Computed values

low quartz (SiO$_2$), (S$_{\mathrm{O}}$–Va$_{\mathrm{Si}}$) defect complex, minimum-energy configuration at every charge state by DD-r2SCAN (remark: depends on the cell's size; not checked against measurements) => lowest eigenvalue of the elastic dipole tensor in charge state -2, with the Fermi level at the VBM (positive for lattice expansion) -12.2 eV, elastic dipole tensor, middle principal component, q = -2, E$_F$ at VBM, positive if the defect expands the lattice 3.8 eV, largest principal elastic dipole component, q = -2, Fermi level referenced to and set at the VBM (positive sign for lattice dilation) 7.5 eV
4H-SiC (P63mc), Be on Si's site next to vanadium (V, which isn't a vacancy) on Si's site, in its lowest form at each charge by hybrid DFT (HSE06) (remark: not checked against measurements) => lowest eigenvalue of the elastic dipole tensor in charge state -2, with the Fermi level at the VBM (positive for lattice expansion) 1.8 eV, elastic dipole tensor, middle principal component, q = -2, E$_F$ at VBM, positive if the defect expands the lattice 4.5 eV, largest principal elastic dipole component, q = -2, Fermi level referenced to and set at the VBM (positive sign for lattice dilation) 6.3 eV
sapphire (Al$_2$O$_3$), (Ge$_{\mathrm{Al}}$–Ge$_{\mathrm{Al}}$) defect complex, minimum-energy configuration at every charge state by DD-r2SCAN (remark: the pair may not be bound; not checked against measurements) => lowest eigenvalue of the elastic dipole tensor in charge state +2, with the Fermi level at the VBM (positive for lattice expansion) 0.1 eV, elastic dipole tensor, middle principal component, q = +2, E$_F$ at VBM, positive if the defect expands the lattice 0.4 eV, largest principal elastic dipole component, q = +2, Fermi level referenced to and set at the VBM (positive sign for lattice dilation) 16.2 eV
m-HfO$_2$, (Si$_{\mathrm{Hf}}$–Li$_{\mathrm{i}}$) defect complex, minimum-energy configuration at every charge state by DFT (r2SCAN) (remark: not checked against measurements) => lowest eigenvalue of the elastic dipole tensor in charge state +1, with the Fermi level at the VBM (positive for lattice expansion) -19.0 eV, elastic dipole tensor, middle principal component, q = +1, E$_F$ at VBM, positive if the defect expands the lattice -4.2 eV, largest principal elastic dipole component, q = +1, Fermi level referenced to and set at the VBM (positive sign for lattice dilation) 4.6 eV
m-ZrO$_2$, (Al$_{\mathrm{Zr}}$–N$_{\mathrm{O}}$) defect complex, minimum-energy configuration at every charge state by DFT (r2SCAN) (remark: the supercell may bias an open shell's anisotropy; not checked against measurements) => lowest eigenvalue of the elastic dipole tensor in charge state +3, with the Fermi level at the VBM (positive for lattice expansion) -4.2 eV, elastic dipole tensor, middle principal component, q = +3, E$_F$ at VBM, positive if the defect expands the lattice 4.5 eV, largest principal elastic dipole component, q = +3, Fermi level referenced to and set at the VBM (positive sign for lattice dilation) 6.7 eV
zinc-blende GaAs (F-43m), Zn on Ga's site next to interstitial Li, in its lowest form at each charge by DD-r2SCAN => P$_{min}$ (q = 0), lowest principal value of the elastic dipole tensor P$_{ij}$ (P > 0 for expansion) 3.1 eV, P$_2$ (q = 0), elastic dipole tensor eigenvalue with P$_1$ ≤ P$_2$ ≤ P$_3$ (positive for expansion) 3.2 eV, maximum eigenvalue of the elastic dipole tensor P$_{ij}$ for q = 0 (positive = expansive) 3.4 eV